Relaxed structures from a DFT study of interstitial Cl at the 90° Shockley partial in Ge (Fd-3m)

They can include metastable forms and reference structures, such as a clean host or a free molecule. Learned potentials proposed many of the starting structures, and made any amorphous part.

The host after the guest has left (Ge576), relaxed in r2SCAN:
576
Lattice="19.6666 -19.7399 -0.006 21.9507 19.7399 -0.0039 0 0 16.0607" pbc="T T T"
Ge 17.173 -13.57 0.033
Ge 24.105 -13.548 0.035
Ge 19.487 -12.741 0.029
Ge 26.373 -12.67 0.03
Ge 12.449 -10.284 0.023
Ge 7.793 -6.939 0.046
Ge 10.127 -6.04 0.041
Ge 32.027 3.596 0.019
Ge 32.05 6.097 0.013
Ge 34.392 6.951 0.023
Ge 27.405 9.462 -0.004
Ge 29.743 10.299 0.025
Ge 15.849 12.683 0.042
Ge 22.713 12.737 0.023
Ge 18.131 13.514 0.004
Ge 25.021 13.566 0.035
Ge 18.056 15.948 0.026
Ge 21.93 -16.854 0.081
Ge 17.271 -16.031 0.073
Ge 10.116 -3.517 0.063
Ge 33.331 -2.983 0.133
Ge 5.275 -2.867 0.099
Ge 39.749 -0.432 0.093
Ge 37.448 0.389 0.072
Ge 36.923 2.828 0.075
Ge 9.028 3.03 0.111
Ge 4.533 3.735 0.089
Ge 24.922 16.027 0.072
Ge 20.306 16.84 0.058
Ge 4.932 -0.408 0.248
Ge 2.578 0.422 0.17
Ge 9.478 0.652 0.538
Ge 33.898 -0.65 0.698
Ge 11.854 0.666 1.489
Ge 16.441 -0.418 1.768
Ge 23.392 -0.412 1.844
Ge 30.191 -0.443 1.835
Ge 18.802 0.407 1.838
Ge 25.753 0.419 1.804
Ge 29.771 -10.223 1.946
Ge 32.086 -7.081 1.948
Ge 20.656 -6.176 1.949
Ge 27.55 -6.144 1.945
Ge 20.771 -3.711 1.912
Ge 27.643 -3.695 1.927
Ge 13.727 -3.631 1.896
Ge 16.13 -2.868 1.896
Ge 23.106 -2.866 1.91
Ge 36.155 -0.634 1.856
Ge 19.09 2.859 1.898
Ge 26.056 2.871 1.914
Ge 12.297 3.048 1.863
Ge 21.422 3.701 1.913
Ge 28.451 3.65 1.927
Ge 14.611 3.752 1.882
Ge 14.67 6.193 1.925
Ge 21.535 6.162 1.949
Ge 16.974 6.987 1.949
Ge 10.111 7.103 1.939
Ge 12.424 10.243 1.948
Ge 20.655 -13.566 2.04
Ge 15.937 -12.804 2.029
Ge 22.949 -12.729 2.036
Ge 15.94 -10.313 2
Ge 22.92 -10.272 1.996
Ge 18.276 -9.481 1.991
Ge 11.28 -9.424 2.032
Ge 25.213 -9.419 1.989
Ge 18.322 -7.009 1.953
Ge 25.246 -6.97 1.957
Ge 11.299 -6.913 2.036
Ge 13.659 -6.117 1.954
Ge 29.956 -2.908 1.964
Ge 28.527 6.134 1.969
Ge 35.545 6.06 2.03
Ge 7.841 6.258 2.047
Ge 30.886 6.932 2.036
Ge 23.864 6.994 1.961
Ge 16.999 9.43 1.991
Ge 30.907 9.439 2.034
Ge 23.901 9.459 1.995
Ge 19.291 10.268 1.994
Ge 26.229 10.283 2.007
Ge 19.259 12.72 2.03
Ge 26.209 12.755 2.038
Ge 21.55 13.556 2.038
Ge 18.47 -16.864 2.079
Ge 20.76 -16.023 2.08
Ge 34.37 -6.29 2.068
Ge 6.582 -6.142 2.059
Ge 34.355 -3.872 2.138
Ge 6.505 -3.667 2.094
Ge 36.616 -3.022 2.05
Ge 8.824 -2.768 2.11
Ge 40.738 0.413 2.146
Ge 33.097 2.781 2.103
Ge 5.678 2.895 2.107
Ge 35.558 3.539 2.051
Ge 7.899 3.826 2.106
Ge 21.447 16.01 2.072
Ge 23.732 16.851 2.088
Ge 1.471 -0.426 2.178
Ge 6.042 0.443 2.281
Ge 32.461 0.379 2.343
Ge 8.423 -0.325 2.474
Ge 12.925 -0.313 3.572
Ge 15.323 0.421 3.752
Ge 29.026 0.376 3.807
Ge 28.632 -7.021 3.949
Ge 30.946 -6.317 3.948
Ge 30.968 -3.913 3.949
Ge 17.279 -3.705 3.91
Ge 24.206 -3.702 3.926
Ge 19.64 -2.882 3.915
Ge 26.518 -2.874 3.921
Ge 12.558 -2.763 3.895
Ge 19.921 -0.427 3.852
Ge 26.715 -0.417 3.87
Ge 22.273 0.42 3.863
Ge 15.661 2.868 3.881
Ge 22.552 2.875 3.919
Ge 17.981 3.687 3.91
Ge 24.908 3.706 3.928
Ge 11.248 3.933 3.895
Ge 11.253 6.335 3.935
Ge 13.567 7.037 3.936
Ge 17.145 -13.595 4.039
Ge 24.096 -13.56 4.049
Ge 19.464 -12.762 4.036
Ge 26.363 -12.689 4.043
Ge 12.443 -10.296 4.034
Ge 19.444 -10.296 4.002
Ge 26.335 -10.255 3.999
Ge 14.782 -9.461 4.003
Ge 21.759 -9.462 3.996
Ge 28.625 -9.441 3.956
Ge 14.819 -6.973 3.964
Ge 21.795 -7.001 3.962
Ge 17.173 -6.173 3.955
Ge 24.105 -6.158 3.958
Ge 37.032 0.335 4.02
Ge 29.548 2.806 3.978
Ge 36.852 2.818 4.047
Ge 18.086 6.146 3.952
Ge 25.018 6.172 3.965
Ge 34.381 6.933 4.044
Ge 20.397 6.983 3.962
Ge 27.368 6.981 3.982
Ge 20.432 9.441 3.998
Ge 13.571 9.457 3.959
Ge 27.405 9.463 4.012
Ge 15.869 10.241 4.01
Ge 22.741 10.276 4.008
Ge 29.744 10.297 4.043
Ge 22.711 12.738 4.043
Ge 21.926 -16.86 4.094
Ge 17.227 -16.064 4.061
Ge 7.795 -6.941 4.061
Ge 10.128 -6.042 4.056
Ge 10.119 -3.518 4.078
Ge 33.183 -2.992 4.132
Ge 5.274 -2.87 4.114
Ge 39.485 -0.443 4.08
Ge 9.03 3.029 4.125
Ge 31.982 3.584 4.133
Ge 4.528 3.727 4.103
Ge 32.03 6.087 4.083
Ge 15.843 12.668 4.069
Ge 18.109 13.532 4.051
Ge 25.021 13.564 4.051
Ge 18.033 15.977 4.106
Ge 24.92 16.024 4.088
Ge 20.281 16.854 4.082
Ge 2.58 0.42 4.185
Ge 4.935 -0.411 4.266
Ge 32.57 -0.641 4.601
Ge 9.484 0.651 4.551
Ge 11.858 0.667 5.503
Ge 30.252 -0.677 5.609
Ge 16.443 -0.419 5.786
Ge 27.564 -3.771 5.931
Ge 20.767 -3.71 5.932
Ge 13.729 -3.633 5.911
Ge 29.866 -3.062 5.925
Ge 16.132 -2.869 5.912
Ge 23.097 -2.867 5.932
Ge 23.335 -0.41 5.899
Ge 18.805 0.404 5.857
Ge 25.66 0.438 5.885
Ge 19.091 2.856 5.915
Ge 12.298 3.049 5.878
Ge 21.422 3.699 5.931
Ge 14.611 3.753 5.897
Ge 14.669 6.193 5.94
Ge 20.639 -13.576 6.05
Ge 15.977 -12.758 6.045
Ge 22.935 -12.744 6.047
Ge 15.96 -10.283 6.014
Ge 22.903 -10.289 6.009
Ge 29.769 -10.224 5.96
Ge 18.29 -9.464 6.005
Ge 11.281 -9.428 6.047
Ge 25.194 -9.446 6.002
Ge 32.082 -7.09 5.966
Ge 18.328 -6.998 5.969
Ge 25.215 -7.004 5.97
Ge 11.301 -6.916 6.05
Ge 20.658 -6.171 5.965
Ge 27.514 -6.203 5.953
Ge 13.66 -6.119 5.968
Ge 26.027 2.883 5.951
Ge 28.416 3.679 5.978
Ge 21.536 6.16 5.966
Ge 28.513 6.153 6.003
Ge 16.974 6.984 5.967
Ge 23.864 6.993 5.978
Ge 10.112 7.101 5.955
Ge 16.998 9.426 6.011
Ge 23.903 9.458 6.011
Ge 12.426 10.236 5.968
Ge 19.29 10.265 6.012
Ge 26.23 10.283 6.025
Ge 18.438 -16.867 6.076
Ge 20.737 -16.034 6.084
Ge 13.652 -13.6 6.056
Ge 34.352 -6.247 6.06
Ge 6.586 -6.144 6.074
Ge 34.293 -3.812 6.128
Ge 6.509 -3.669 6.107
Ge 36.518 -2.904 6.095
Ge 8.827 -2.768 6.123
Ge 1.412 -0.426 6.149
Ge 40.643 0.403 6.096
Ge 33.342 2.795 6.126
Ge 5.68 2.896 6.119
Ge 35.674 3.661 6.071
Ge 7.901 3.826 6.12
Ge 7.842 6.257 6.061
Ge 30.873 6.949 6.077
Ge 30.904 9.449 6.061
Ge 19.257 12.717 6.05
Ge 26.212 12.755 6.053
Ge 21.542 13.566 6.051
Ge 21.442 16.025 6.089
Ge 23.729 16.856 6.098
Ge 36.093 -0.457 6.181
Ge 6.053 0.445 6.289
Ge 8.43 -0.325 6.487
Ge 33.723 0.353 6.48
Ge 12.926 -0.313 7.588
Ge 29.246 0.32 7.677
Ge 26.853 -0.418 7.819
Ge 15.324 0.422 7.769
Ge 30.947 -3.919 7.947
Ge 17.278 -3.705 7.929
Ge 24.213 -3.694 7.943
Ge 19.637 -2.882 7.937
Ge 26.528 -2.867 7.929
Ge 12.559 -2.763 7.909
Ge 19.902 -0.426 7.886
Ge 22.243 0.424 7.909
Ge 29.623 2.777 7.942
Ge 15.659 2.87 7.898
Ge 22.543 2.877 7.945
Ge 17.98 3.685 7.926
Ge 11.249 3.934 7.911
Ge 19.455 -10.28 8.019
Ge 26.332 -10.258 8.014
Ge 14.788 -9.455 8.019
Ge 21.767 -9.452 8.013
Ge 28.623 -9.446 7.972
Ge 14.821 -6.969 7.982
Ge 21.801 -6.992 7.979
Ge 28.628 -7.027 7.964
Ge 30.943 -6.32 7.965
Ge 17.175 -6.171 7.972
Ge 24.111 -6.152 7.974
Ge 24.896 3.715 7.961
Ge 18.086 6.142 7.968
Ge 25.012 6.179 7.99
Ge 11.254 6.336 7.951
Ge 13.569 7.036 7.954
Ge 20.396 6.981 7.977
Ge 27.36 6.993 8.01
Ge 20.434 9.439 8.012
Ge 13.573 9.456 7.978
Ge 27.403 9.472 8.035
Ge 15.864 10.262 8.017
Ge 22.741 10.278 8.02
Ge 22.713 12.74 8.05
Ge 21.917 -16.86 8.098
Ge 17.271 -16.028 8.087
Ge 17.171 -13.565 8.058
Ge 24.092 -13.562 8.061
Ge 19.484 -12.743 8.054
Ge 26.36 -12.692 8.056
Ge 12.448 -10.287 8.053
Ge 7.796 -6.936 8.08
Ge 10.13 -6.042 8.071
Ge 10.121 -3.519 8.092
Ge 5.278 -2.865 8.122
Ge 36.912 2.874 8.091
Ge 9.03 3.031 8.14
Ge 32.067 3.53 8.111
Ge 4.522 3.725 8.112
Ge 32.06 6.055 8.08
Ge 34.397 6.947 8.062
Ge 29.743 10.304 8.066
Ge 15.832 12.698 8.065
Ge 18.103 13.556 8.055
Ge 25.022 13.569 8.062
Ge 18.007 16.01 8.098
Ge 24.925 16.03 8.096
Ge 20.273 16.858 8.101
Ge 33.168 -3.01 8.155
Ge 39.603 -0.422 8.151
Ge 2.562 0.419 8.159
Ge 37.239 0.411 8.157
Ge 4.924 -0.407 8.254
Ge 32.713 -0.632 8.605
Ge 9.487 0.654 8.565
Ge 11.858 0.668 9.518
Ge 30.347 -0.647 9.594
Ge 16.436 -0.419 9.808
Ge 20.776 -3.704 9.949
Ge 27.594 -3.742 9.942
Ge 13.727 -3.632 9.928
Ge 29.908 -3.031 9.937
Ge 16.129 -2.868 9.93
Ge 23.11 -2.861 9.949
Ge 23.4 -0.409 9.894
Ge 18.793 0.406 9.885
Ge 25.763 0.421 9.856
Ge 19.084 2.858 9.935
Ge 12.297 3.051 9.894
Ge 14.609 3.757 9.915
Ge 15.967 -10.274 10.032
Ge 22.915 -10.275 10.026
Ge 29.77 -10.223 9.978
Ge 18.297 -9.456 10.023
Ge 25.206 -9.432 10.019
Ge 32.087 -7.084 9.984
Ge 18.334 -6.991 9.986
Ge 25.23 -6.987 9.986
Ge 20.665 -6.165 9.983
Ge 27.531 -6.181 9.969
Ge 13.66 -6.117 9.985
Ge 26.065 2.873 9.951
Ge 28.467 3.646 9.958
Ge 21.414 3.701 9.951
Ge 28.534 6.131 10.002
Ge 14.668 6.198 9.96
Ge 21.533 6.16 9.982
Ge 16.973 6.989 9.977
Ge 23.857 6.999 9.996
Ge 10.111 7.103 9.971
Ge 16.997 9.433 10.015
Ge 23.901 9.463 10.025
Ge 12.427 10.241 9.986
Ge 19.29 10.271 10.019
Ge 26.226 10.292 10.04
Ge 19.26 12.725 10.05
Ge 18.476 -16.848 10.099
Ge 20.765 -16.017 10.103
Ge 13.663 -13.586 10.077
Ge 20.657 -13.56 10.067
Ge 15.989 -12.747 10.064
Ge 22.95 -12.731 10.064
Ge 11.284 -9.424 10.064
Ge 11.301 -6.913 10.067
Ge 34.361 -6.245 10.078
Ge 6.582 -6.133 10.086
Ge 34.305 -3.811 10.146
Ge 6.508 -3.661 10.119
Ge 36.534 -2.897 10.11
Ge 8.828 -2.766 10.136
Ge 40.773 0.431 10.125
Ge 33.38 2.77 10.149
Ge 5.673 2.897 10.132
Ge 35.695 3.68 10.098
Ge 7.896 3.826 10.134
Ge 7.84 6.258 10.077
Ge 30.895 6.924 10.078
Ge 30.913 9.435 10.07
Ge 26.21 12.762 10.067
Ge 21.551 13.561 10.061
Ge 21.453 16.017 10.092
Ge 23.739 16.855 10.108
Ge 1.491 -0.419 10.171
Ge 36.175 -0.441 10.217
Ge 6.041 0.444 10.291
Ge 8.423 -0.323 10.493
Ge 33.799 0.33 10.544
Ge 12.918 -0.313 11.605
Ge 29.317 0.333 11.694
Ge 26.91 -0.412 11.834
Ge 15.313 0.422 11.786
Ge 17.282 -3.701 11.944
Ge 26.557 -2.856 11.947
Ge 12.556 -2.763 11.926
Ge 19.931 -0.425 11.893
Ge 22.29 0.421 11.909
Ge 15.657 2.868 11.913
Ge 17.975 3.691 11.942
Ge 11.246 3.936 11.927
Ge 19.465 -10.271 12.035
Ge 26.339 -10.249 12.031
Ge 14.792 -9.449 12.036
Ge 21.777 -9.443 12.03
Ge 28.63 -9.434 11.989
Ge 14.824 -6.965 11.998
Ge 21.812 -6.983 11.995
Ge 28.64 -7.013 11.981
Ge 30.955 -6.303 11.985
Ge 17.178 -6.167 11.988
Ge 24.125 -6.142 11.991
Ge 30.971 -3.898 11.97
Ge 24.234 -3.684 11.958
Ge 19.644 -2.878 11.952
Ge 29.649 2.788 11.956
Ge 22.555 2.876 11.951
Ge 24.91 3.707 11.957
Ge 18.082 6.149 11.981
Ge 25.017 6.173 11.994
Ge 11.252 6.339 11.969
Ge 13.566 7.047 11.974
Ge 20.394 6.982 11.989
Ge 27.366 6.983 12.006
Ge 20.434 9.438 12.019
Ge 13.571 9.47 12.002
Ge 27.404 9.467 12.04
Ge 15.871 10.254 12.028
Ge 22.741 10.278 12.035
Ge 21.928 -16.853 12.122
Ge 17.296 -16.012 12.106
Ge 17.187 -13.552 12.075
Ge 24.099 -13.554 12.079
Ge 19.498 -12.732 12.071
Ge 26.366 -12.684 12.074
Ge 12.452 -10.282 12.071
Ge 7.793 -6.933 12.088
Ge 10.127 -6.039 12.086
Ge 10.117 -3.516 12.108
Ge 5.279 -2.865 12.139
Ge 39.706 -0.419 12.135
Ge 37.39 0.436 12.116
Ge 36.945 2.883 12.104
Ge 32.099 3.524 12.127
Ge 4.531 3.732 12.133
Ge 32.074 6.053 12.096
Ge 34.407 6.954 12.081
Ge 29.741 10.307 12.067
Ge 15.85 12.685 12.073
Ge 22.716 12.738 12.065
Ge 18.12 13.547 12.062
Ge 25.024 13.569 12.078
Ge 18.037 15.997 12.097
Ge 24.928 16.029 12.111
Ge 20.3 16.853 12.103
Ge 33.204 -3.02 12.19
Ge 2.604 0.428 12.189
Ge 9.026 3.033 12.155
Ge 4.949 -0.405 12.279
Ge 9.471 0.653 12.581
Ge 32.807 -0.644 12.697
Ge 11.847 0.667 13.533
Ge 30.424 -0.615 13.633
Ge 16.44 -0.418 13.816
Ge 13.726 -3.631 13.943
Ge 16.129 -2.868 13.943
Ge 23.427 -0.406 13.91
Ge 18.8 0.408 13.885
Ge 25.802 0.422 13.874
Ge 19.089 2.86 13.944
Ge 12.293 3.048 13.908
Ge 14.606 3.753 13.928
Ge 15.972 -10.269 14.048
Ge 22.92 -10.27 14.043
Ge 29.776 -10.21 13.997
Ge 18.302 -9.452 14.038
Ge 25.213 -9.423 14.036
Ge 18.338 -6.988 14.001
Ge 25.244 -6.977 14.004
Ge 32.093 -7.045 14.016
Ge 20.67 -6.161 13.998
Ge 27.548 -6.165 13.988
Ge 13.66 -6.117 14
Ge 20.785 -3.7 13.962
Ge 27.621 -3.726 13.964
Ge 29.935 -2.988 13.955
Ge 23.123 -2.856 13.963
Ge 26.063 2.877 13.957
Ge 21.422 3.702 13.959
Ge 28.453 3.658 13.955
Ge 28.527 6.14 14.007
Ge 14.668 6.193 13.971
Ge 21.535 6.163 13.994
Ge 16.971 6.989 13.994
Ge 23.863 6.994 14.005
Ge 10.114 7.112 13.99
Ge 16.998 9.433 14.033
Ge 23.902 9.459 14.039
Ge 12.427 10.27 14.011
Ge 19.296 10.257 14.029
Ge 18.474 -16.852 14.125
Ge 20.764 -16.016 14.126
Ge 13.678 -13.582 14.093
Ge 20.658 -13.559 14.087
Ge 15.999 -12.74 14.08
Ge 22.952 -12.727 14.082
Ge 11.282 -9.421 14.078
Ge 11.3 -6.911 14.082
Ge 34.389 -6.266 14.087
Ge 6.583 -6.14 14.103
Ge 6.504 -3.666 14.138
Ge 36.581 -2.903 14.099
Ge 36.374 -0.427 14.127
Ge 40.805 0.431 14.142
Ge 35.723 3.683 14.118
Ge 7.844 6.264 14.095
Ge 30.88 6.952 14.067
Ge 30.906 9.453 14.072
Ge 26.229 10.284 14.052
Ge 19.27 12.704 14.055
Ge 26.209 12.756 14.083
Ge 21.555 13.557 14.076
Ge 21.461 16.013 14.106
Ge 23.745 16.855 14.124
Ge 34.364 -3.844 14.156
Ge 8.823 -2.766 14.155
Ge 1.513 -0.418 14.188
Ge 33.415 2.781 14.175
Ge 5.678 2.9 14.152
Ge 7.9 3.831 14.153
Ge 6.041 0.447 14.324
Ge 8.42 -0.324 14.519
Ge 34.076 0.373 14.502
Ge 12.92 -0.312 15.617
Ge 29.379 0.355 15.741
Ge 15.319 0.422 15.797
Ge 12.555 -2.763 15.941
Ge 19.922 -0.425 15.898
Ge 26.951 -0.415 15.859
Ge 22.274 0.422 15.906
Ge 15.659 2.868 15.926
Ge 11.247 3.933 15.942
Ge 26.355 -10.229 16.047
Ge 21.772 -9.447 16.046
Ge 28.648 -9.398 16.006
Ge 14.822 -6.969 16.013
Ge 21.811 -6.986 16.01
Ge 28.676 -6.964 16.002
Ge 17.175 -6.17 16.002
Ge 30.988 -6.189 16.015
Ge 24.125 -6.142 16.006
Ge 17.28 -3.703 15.957
Ge 24.239 -3.683 15.974
Ge 31.027 -3.741 16.017
Ge 19.641 -2.879 15.961
Ge 26.567 -2.855 15.967
Ge 29.621 2.818 15.955
Ge 22.555 2.877 15.963
Ge 17.979 3.689 15.954
Ge 24.913 3.706 15.97
Ge 18.085 6.147 15.996
Ge 25.018 6.172 16.01
Ge 11.254 6.335 15.982
Ge 13.568 7.037 15.983
Ge 20.396 6.984 16.006
Ge 27.369 6.979 16.023
Ge 20.432 9.443 16.041
Ge 13.575 9.457 16.007
Ge 15.871 10.252 16.049
Ge 19.459 -10.279 16.051
Ge 14.787 -9.454 16.05
Ge 22.742 10.276 16.051
